First-principles data

RPBE//rev-vdW-DF2 run on CHCCCH(ads) on RuAl(110) with Al/Ru termination (remark: the same calculation in rev-vdW-DF2 missed its lab check on binding energies) finished: adsorption free energy in the harmonic approximation at 200 °C and 10 Pa = -1.61 eV, adsorption free energy in the harmonic approximation at 300 °C and 10 Pa = -1.32 eV, adsorption free energy in the harmonic approximation at 400 °C and 10 Pa = -1.03 eV
RPBE//rev-vdW-DF2 run on CH3OH(ads) on Ni2Al3(10-11) with Al termination (remark: the same calculation in rev-vdW-DF2 missed its lab check on binding energies) finished: adsorption free energy in the harmonic approximation at 200 °C and 10 Pa = 0.72 eV, adsorption free energy in the harmonic approximation at 300 °C and 10 Pa = 0.95 eV, adsorption free energy in the harmonic approximation at 400 °C and 10 Pa = 1.18 eV
RPBE//rev-vdW-DF2 run on adsorbed HF on the Al/Cu-terminated (001) facet of the η2 phase of CuAl (lattice parameters a > c > b) (remark: the same calculation in rev-vdW-DF2 missed its lab check on binding energies) finished: adsorption free energy in the harmonic approximation at 200 °C and 10 Pa = 0.86 eV, adsorption free energy in the harmonic approximation at 300 °C and 10 Pa = 1.07 eV, adsorption free energy in the harmonic approximation at 400 °C and 10 Pa = 1.28 eV
rev-vdW-DF2 run on HMe-amd adsorbed on Al-terminated NiAl(100), HMe-amd: N,N'-dimethylacetamidine (remark: this method missed its lab check on binding energies) finished: adsorption free energy in the harmonic approximation at 200 °C and 10 Pa = -1.60 eV, adsorption free energy in the harmonic approximation at 300 °C and 10 Pa = -1.28 eV, adsorption free energy in the harmonic approximation at 400 °C and 10 Pa = -0.95 eV